At the rev-vdW-DF2 level, the band of the symmetric Si-Cl stretch of Cl bonded to Si (mixed with the skeletal bend at Si bonded to C, two Cl and O; one mode per cell) at the reacting site after the step O-H* + Si(nPr)Cl3 → O-Si(nPr)Cl2* + HCl on α-cristobalite SiO2(101) with 4.9 single silanols per nm² (1.6 nm² cell) (remark: not checked against measurements; the product may have lower forms) shows an infrared intensity per cell for polarization perpendicular to the surface of 6.5 km/mol. At the DFT-PBEsol level, the band of the antisymmetric N-H stretch of NH2 bonded to Si (2 modes per cell) at the reacting site after the step N-H* + Hf(NMe2)4 → N-Hf(NMe2)3* + HNMe2 on β-Si3N4(0001) with surface densities of 6.0 nm⁻² for NH2 and 6.0 nm⁻² for NH (1.5 nm² cell) (remark: not checked against measurements; the product may have lower forms) shows an infrared intensity per cell for polarization perpendicular to the surface of 0.7 km/mol. According to DFT-PBEsol, the band of the Si-Cl stretch of Cl bonded to Si (mixed with the motion of the slab's own bonds; one mode per cell) at the reacting site before the step Cl* + H* → HCl(g) (at neighbouring atoms of two dimers in one row (Si-Cl and Sn-H)) on (2×1)-reconstructed Si(001) with all other surface sites left bare (2.4 nm² cell) (remark: not checked against measurements) has an infrared intensity per cell for polarization perpendicular to the surface of 28 km/mol.